Calculated properties

According to r2SCAN, the Ta-Nb-Os compound Ta2NbOs2 (space group I4/mmm) has an incompressibility of 266 GPa.

According to r2SCAN+rVV10, Be2GaAlAs2Te2 (space group Pm) has a volumetric mass density of 4.79 g cm⁻³, a signed distance to the hull of all other phases (positive above) of 23 meV per atom and an energy of cohesion of 3.68 eV per atom.

At the r2SCAN level, yttrium platinum oxide (YPt6O8) (space group Pm-3) shows an incompressibility of 210 GPa.

According to r2SCAN+U ΔSCF, scaled to measurement, Li3SrCaPN4 (space group P2_1/m) (remark: in a strongly distorted host) has an estimated energy of the first Ce³⁺ 4f–5d absorption band of 1.71 eV.

At the HSE06 level, SrCa4O4(O2) (space group I4/mmm) shows a calculated minimum direct energy gap of 4.30 eV and a calculated Eg (with SOC) of 4.28 eV.

At the r2SCAN level, H-phase Ti2AlC shows a heat of formation of -0.79 eV per atom.

According to r2SCANh, CuZnGeO4 (space group P4_122) has a largest atomic magnetic moment of 0.73 Bohr magnetons, a volume magnetization μ0M of 0.00 T and an energetic preference for ferromagnetism over the lowest-lying alternative ordering of -10 meV per magnetic atom.

At the RPBE level, a (110) slab of copper hafnium sulfide (CuHf4S8) (space group Pmma) shows an E_ads of CO (RPBE) of -0.47 eV.

At the PBEsol level, ReOs3 (space group P63/mmc) shows a mean atomic volume of 14.0 Å³/atom.

According to r2SCAN+rVV10, CsW2O6F (space group C2) has a heat of formation of -2.52 eV per atom.

According to r2SCAN, the (101) surface of chalcopyrite CuGaS2 (space group I-42d) has a specific surface energy of 0.59 J/m^2.

According to r2SCAN, aluminum oxide (Al3O4) (space group C2) has a volumetric mass density of 3.81 g cm⁻³ and an energy of cohesion of 6.20 eV per atom.

According to HSE06, silver platinum selenide (AgPt2Se4) (space group P2/m) has a calculated band-gap energy of 0.68 eV.

At the HSE06 level, La3SbP2 (space group Immm) shows a calculated band-gap energy of 0.00 eV.

According to r2SCAN+rVV10, Ru4TeSe7 (space group P2_1) has a calculated band-gap energy of 0.44 eV.

According to r2SCAN, AgGeSiP3 (space group Cm) has a heat of formation of -0.08 eV per atom.